rev-vdW-DF2//r2SCAN+rVV10 run on Si(111) with one H bonded to every outermost Si atom, etch step (*Si)GeF3 + F(g) → *Si• + GeF4(g) (F• breaking the last Ge-Si back bond, from the Ge side), 1.15 nm² slab cell (remark: r2SCAN+rVV10 missed its lab check on barriers; a barrierless path may exist; a lower path may exist; its electronic state is in doubt; no saddle was found; semilocal DFT tends to lower or remove radicals' barriers) finished: ΔE‡ relative to the initial state = 0.66 eV, highest overall barrier between any state and a later state, with the desorption step counted = 0.66 eV
r2SCAN+rVV10 run on Al2SiO5 in the amorphous state, reaction Si-O + H2O → Si-OH + H-O of one molecule with one Si-O bond, at one 1.61 Å bond chosen for a low-energy saddle point, where the Si under attack has 4 O neighbours and the leaving O has 1 Si and 1 Al, its other bond lying at 122° to this one (remark: barely checked against measurements; a learned potential made the glass; other bonds change too; probably about 0.2 eV too low, to judge by coupled cluster on molecules; the search is unsure in glasses with a metal; includes the molecule's move from another atom, where it may react more easily; the attacked bond doesn't fully break) finished: barrier height from the molecule's lowest-energy configuration adjacent to the bond = 0.33 eV
rev-vdW-DF2 on r2SCAN+rVV10 geometries run on Al2O3 in the amorphous state, reaction Al-O + H2O → Al-OH + H-O of one molecule with one Al-O bond, breaking one 1.83 Å bond picked so that both TS and product lie low in energy, where the target Al has 5 bonds to O and the outgoing O has 3 to Al, the breaking one meeting the others at 118° and 148° (remark: barely checked against measurements; a learned potential made the glass; other bonds change too; probably about 0.2 eV too low, to judge by coupled cluster on molecules; the search is unsure in glasses with a metal) finished: barrier height from the molecule's lowest-energy configuration adjacent to the bond = 0.13 eV
HSE06-D3(BJ)//r2SCAN+rVV10 run on model SiOCH: methylated a-SiO2, 2.8 Si-CH3 nm⁻², 1.4 OH nm⁻², reaction C4H12NSi* + H2O → C4H13NOSi + H* at a full inhibitor layer of bis(dimethylamino)dimethylsilane (bound by SiMe2(NMe2)2 + H* → SiC4H12N* + C2H7N; 0.7 per nm²), in-plane cell area 1.45 nm² (remark: r2SCAN+rVV10 missed its lab check on layers' densities and losses; one patch of a glass that a learned potential made; the slab may have a lower form) finished: ΔE‡ (from the adsorbed state) = 1.68 eV, transition-state level, with the zero of energy at the separated reactants = 1.38 eV, reaction energy from the separated reactants to the adsorbed products = -0.19 eV, reaction energy including product desorption, relative to the separated reactants = 0.75 eV, desorption energy E_des of the gas-phase product = 0.94 eV